formula; space group; system; theory; remark; result
ordered Mg0.5Zn0.5Te; Pmn21; -; r2SCAN+rVV10; -; "mean phonon frequency (Mg) 235 cm-1; mean phonon frequency (Zn) 133 cm-1; mean phonon frequency (Te) 103 cm-1"
Al5As3S3; Pmm2; -; r²SCAN; -; "highest phonon frequency 552 cm-1; highest longitudinal phonon frequency at gamma 551 cm-1; mean phonon frequency 258 cm-1; Debye temperature of the mean phonon frequency 495 K; widest phonon gap 40 cm-1; zero point energy 48.0 meV/atom"
LiScP2O7; P21; holes; HSE06 + SOC; The holes are so heavy that they may hop rather than move in bands, which the calculation assumes; "Seebeck coefficient at 600 K (doping 1e+18 per cm³) 814 μV/K; Seebeck coefficient at 600 K (doping 1e+19 per cm³) 616 μV/K; Seebeck coefficient at 600 K (doping 1e+20 per cm³) 417 μV/K; Seebeck coefficient at 600 K (doping 1e+21 per cm³) 214 μV/K"
Hg3ZnS4; P-43m; holes; HSE06 + SOC; -; "Seebeck coefficient at 300 K (doping 1e+18 per cm³) 600 μV/K; Seebeck coefficient at 300 K (doping 1e+19 per cm³) 402 μV/K; Seebeck coefficient at 300 K (doping 1e+20 per cm³) 210 μV/K; Seebeck coefficient at 300 K (doping 1e+21 per cm³) 64 μV/K"
Dy5Ni2Sb; I4/mcm; -; r²SCAN; -; "rms displacement along one axis at 0 K (Dy) 0.039 Å; rms displacement along one axis at 0 K (Ni) 0.051 Å; rms displacement along one axis at 0 K (Sb) 0.038 Å"
Sr3P3N7; P2/c; holes; r2SCAN + SOC; -; "highest power factor over relaxation time (300 K) 14 ×10¹⁰ W/(m K² s); highest power factor over relaxation time (600 K) 25 ×10¹⁰ W/(m K² s); highest power factor over relaxation time (900 K) 31 ×10¹⁰ W/(m K² s)"
CuGa3As2Se2; P-4m2; hole carriers; r2SCAN + SOC; The undoped crystal's own electrons and holes change the coefficient by 10 μV/K or more up to 10¹⁹ per cm³ at 600 K and up to 10²⁰ at 900 K, and the second set's often at heavier doping and lower temperature too. Those values, of which some even have their sign reversed, hang on the gap, and on giving electrons and holes the same relaxation time. r2SCAN usually makes a gap too narrow. HSE06 gives these bands a gap of 0.91 eV; "Seebeck coefficient at 300 K (doping 1e+18 per cm³) 506 μV/K; Seebeck coefficient at 300 K (doping 1e+19 per cm³) 319 μV/K; Seebeck coefficient at 300 K (doping 1e+20 per cm³) 157 μV/K; Seebeck coefficient at 300 K (doping 1e+21 per cm³) 59 μV/K"
Gd3CuGeS7; P63; calculated at 300 K; r²SCAN; -; "lattice thermal conductivity (a) 2.0 W/(m K); lattice thermal conductivity (b) 2.0 W/(m K); lattice thermal conductivity (c) 2.3 W/(m K)"
Ba2CaO3; P-3m1; -; r²SCAN; -; "energy above hull 89 meV/atom; cohesive energy 5.27 eV/atom; density 5.39 g/cm³"
orthorhombic BaNi2P4; -; -; HSE06 + SOC; -; "undoped Seebeck coefficient (300 K) 7 μV/K; undoped Seebeck coefficient (600 K) 12 μV/K; undoped Seebeck coefficient (900 K) 18 μV/K"
ZrCu2P2; P-3m1; -; r²SCAN; -; volume 15.4 Å³/atom
YBiO4; I41/a; hole carriers; r2SCAN + SOC; The undoped crystal's own electrons and holes change the coefficient by 10 μV/K or more up to 10¹⁸ per cm³ at 900 K, and the second set's often at heavier doping and lower temperature too. Those values hang on the gap, and on giving electrons and holes the same relaxation time. r2SCAN usually makes a gap too narrow. HSE06 gives these bands a gap of 2.52 eV; "Seebeck coefficient at 300 K (doping 1e+18 per cm³) 816 μV/K; Seebeck coefficient at 300 K (doping 1e+19 per cm³) 618 μV/K; Seebeck coefficient at 300 K (doping 1e+20 per cm³) 421 μV/K; Seebeck coefficient at 300 K (doping 1e+21 per cm³) 228 μV/K"